DFT results

AsNb2P2Ta (space group Imm2)
functional: DFT-r2SCAN
formation energy: -0.96 eV per atom

HfIn2Zn3 (space group P4/mmm)
functional: DFT-r2SCAN
density: 8.782 g/cm³
mean distance to the nearest neighbour: 2.905 Å
lattice constant a: 3.419 Å
lattice constant c: 9.773 Å
mean distance from the In site to its 14 nearest neighbours: 3.123 Å

Cd2Mg2SSe3 (space group P3m1), (11-20)-plane biaxial strain: -1%
functional: DFT-r2SCAN
volume: 26.4 Å³ per atom

LaRu2SiAs (space group I4mm), at 4 GPa
functional: DFT-HSE06
lowest optical phonon at the zone centre (negative if imaginary): 129.5 cm⁻¹

Ag2BaS2SeSr (space group Cm)
functional: LDA (VWN)
remark: doubtful: it includes the strain energy of another functional's geometry
energy of mixing from Ba2Ag2S2Se and Sr2Ag2S2Se in the C2/m structure: 4.912 meV/atom

Au3MnS4 (space group I-42m)
functional: MACE-MPA-0 (machine-learned potential)
remark: doubtful: it relaxed to a cell whose proportions differ from the given one's by over 8%
highest zone-centre vibration of the computed cell: 260.9 cm⁻¹

AlAs4Ga5N2 (space group P3m1)
functional: HISS
computed band gap: 0.00 eV

NbZr3C4 (space group Pmmm)
functional: DFT-PBEsol
remark: without LO-TO splitting
highest zone-center phonon: 654 cm⁻¹

AlGaN2 (space group P4/mmm), at p = 6 GPa
functional: DFT-PBEsol
volume: 8.7 Å³ per atom

Sc2ZnZr (space group P4/mmm)
functional: r2SCAN+rVV10
remark: doubtful
mean Fermi velocity: 2.426 10⁵ m/s

HfPdZn2 (space group P4/mmm)
functional: DFT-HSE06
volume: 16.6 Å³ per atom

BrCsO4 (space group F-43m), at the lattice parameters of CsO4Cl
functional: DFT-HSE06
remark: doubtful: two programs disagree under PBEsol; without LO-TO splitting
highest zone-center phonon: 910 cm⁻¹

B7Bi3P2Sb2 (space group R3m), at p = 2.5 GPa
functional: DFT-PBEsol
remark: doubtful: the gap is so narrow that the bands may be crossed or inverted
computed smallest direct gap: 0.172 eV

HfN2TiZr2 (space group Amm2)
functional: DFT-r2SCAN
volume: 15.0 Å³ per atom

As4Ga3In3Sb2 (space group P3m1)
functional: PET-MAD-S 1.6 (machine-learned potential)
bulk modulus: 54 GPa

AgGaMn2Te4 (space group I-42m)
functional: DFT-PBEsol
lowest optical phonon at the zone centre (negative if imaginary): 34.56 cm⁻¹